Calculated properties

r²SCAN+rVV10 with HSE06 band edges run on 2D heterostructure MoS₂/BiClTe (remark: this method failed a lab check: barrier for holes) finished: hole barrier from the lower sheet into the upper = 0.246 eV
r²SCAN+rVV10 run on R-3m BaNiF6(10-10) on Fd-3m Lu2Ti2O7(100) finished: work of separation = 1.17 J/m², shortest distance across = 2.21 Å, interface dipole = -0.577 eV
a dielectric-dependent hybrid+SOC run on interface of β-Al₀.₂₅In₀.₂₅Ga₁.₅O₃ with β-AlIn₀.₅Ga₀.₅O₃, (001) orientation, at the in-plane lattice constant of β-Ga₂O₃ finished: electron barrier from the first layer into the second = 0.140 eV, calculated first layer's gap = 5.04 eV, calculated second layer's gap = 5.14 eV
r²SCAN+rVV10 with HSE06 band edges run on Fd-3m YNi2(100) on Pnma Sb2S3(100) (remark: this method failed a lab check: a barrier's change between two metals on one substrate) finished: electron barrier = 0.541 eV, hole barrier = 1.24 eV
r²SCAN+rVV10 run on Os(0001) on an AlInAs₂(100) [zincblende (110)] substrate (remark: this method failed a lab check: work of separation) finished: work of separation = 2.82 J/m²
HSE06 with r²SCAN's spin-orbit shift run on 2D heterostructure GeH/MgAl₂Se₄ finished: calculated lower sheet's gap = 2.10 eV, calculated upper sheet's gap = 1.95 eV
r²SCAN with HSE06 band edges run on Zr₅Si₃/AlAs(001) metal-semiconductor junction (remark: this method failed a lab check: a barrier's change between two contacts on one III–V crystal; this method failed a lab check: a barrier's change between two nitrides or other such compounds on Si or Ge) finished: electron barrier = 0.592 eV, hole barrier = 1.40 eV
DFT-r2SCAN run on indium monosulfide (InS) in #58 finished: calculated band gap = 1.79 eV [experiment: band gap 2.07 eV (β, orthorhombic, indirect)]
DFT-r2SCAN run on Ni₃FeS₄ in #215 finished: density = 4.39 g/cm³, energy above competing phases = 43 meV/atom, cohesive energy = 4.26 eV/atom, states at Fermi level = 0.50 per eV per atom
r²SCAN+rVV10 run on rhombohedral InSe(0001) on a Mg₂Sn(111) substrate finished: work of separation = 0.389 J/m², shortest distance across = 2.93 Å, interface dipole = 0.936 eV
r²SCAN+rVV10 run on YPtSb(110) on a NaYS₂(101̄4) substrate finished: work of separation = 0.900 J/m², shortest distance across = 2.56 Å, interface dipole = 0.659 eV
r²SCAN+rVV10 with HSE06 band edges run on Fm-3m PtSn2(110) on Pnma LaScO3(100) (remark: this method failed a lab check: a barrier's change between two metals on one substrate) finished: electron barrier = 2.48 eV, hole barrier = 3.36 eV